Calculated properties

Q: What does r2SCAN give for B in an interstitial position in Ta4N5 (I4/m) (most stable site, B next to 3 N)?
A: The nearest B–N separation is 1.48 angstrom and the B offset from the nearest ideal N position is 1.79 angstrom.